At the r2SCAN level, tetragonal Mg3NbPt12 (space group P4/mmm) shows a N(EF) of 0.71 per eV per atom. According to r²SCAN+rVV10, triclinic GdPSeS3 (space group P-1) has an atomic volume of 24.9 Å3/atom. At the r2SCAN level, tetragonal Mg4Au5In (space group P4/mmm) shows a principal component of the electric field gradient at the indium site of -3.78 ×10²¹ V/m², an electric field gradient asymmetry η at the indium nucleus of 0.00, a magnitude of the In quadrupole coupling constant of 70.6 MHz and a highest In NQR frequency of 11.8 MHz. At the r2SCAN level, monoclinic Pd3Bi2Te2 (space group C2/m) shows an unscreened plasma frequency of 3.29 eV, an rms band velocity at the Fermi level of 6.08 ×10⁵ m/s, a product of resistivity and mean free path of 28.6 ×10⁻¹⁶ Ω m², a minimum unscreened plasma frequency of 3.17 eV, a maximum plasma frequency of 3.44 eV and an electrical resistivity times electron mean free path (ρ·λ) for transport along the best axis of 26.6 ×10⁻¹⁶ Ω m². At the r²SCAN+rVV10 level, rhombohedral FrK2Ag3Sb2 (space group R-3m) shows an effective hole mass parallel to the ab plane of 0.86 m0 and a hole effective mass along the c axis of 0.43 m0. According to r²SCAN+U, FeP4O12 (space group P-1) has an average QTAIM atomic volume of Fe of 7.4 Å³, an average QTAIM atomic volume of P of 2.9 Å³ and an average QTAIM atomic volume of O of 16.3 Å³. At the r2SCAN level, VPd2Cu2 (space group C2/m) shows a N(EF) of 0.39 per eV per atom. According to HSE06, monoclinic Co4SbAs3 (space group Pm) has a largest unsigned sphere-projected magnetic moment among cobalt sites of 1.78 μB. According to r2SCAN, monoclinic La6CoCu2 (space group P21/c) has a ρλ along the worst axis of 36.8 ×10⁻¹⁶ Ω m². At the r2SCAN level, monoclinic MnTi2Se2S2 (space group C2/m) shows an elastic constant C11 of 112 GPa, an elastic constant C12 of 34.6 GPa, an elastic constant C13 of 31.4 GPa, an elastic constant C22 of 139 GPa, an elastic constant C23 of 37.0 GPa and an elastic constant C33 of 120 GPa. According to r2SCAN, orthorhombic Sr5CaAg6 (space group Immm) has a 4d-projected local density of states at the Fermi level per eV per strontium atom of 1.13, a 3d-projected local density of states at the Fermi level per eV per calcium atom of 0.75 and a 4d-projected local density of states at the Fermi level per eV per silver atom of 0.034. At the r2SCAN level, monoclinic Y4P2SeS (space group P2/m) shows a G-modulus of 59.1 GPa, an elastic modulus (E) of 145 GPa, a Poisson's ratio (μ) of 0.23, a mass per unit volume of 4.82 g/cm^3, a B of 88.7 GPa and an A^U of 0.65. At the HSE06 level, triclinic PbV(OH)2F3 (space group P-1) shows a calculated band gap of 3.43 eV. At the r2SCAN level, monoclinic Sr2Au7Ga2 (space group C2/m) shows a magnitude of the Ga quadrupole coupling constant of 29.2 MHz and a highest Ga NQR frequency of 15.0 MHz. At the r²SCAN shifted to the HSE06 gap level, triclinic Gd4Al4O11 (space group P1) shows a principal refractive index at 589 nm (axis inclined 19° to c) of 2.18, a RI at 589 nm (vibration direction 36° from b) of 2.20 and a n(589 nm) at 40° from the a axis of 2.31. According to r2SCAN, monoclinic Mn2RhSe4 (space group C2/m) has a G-modulus of 24.8 GPa, an elastic modulus (E) of 66.9 GPa, a Poisson's ratio (μ) of 0.35, a mass per unit volume of 6.45 g/cm^3, a B of 74.7 GPa and an A^U of 2.9.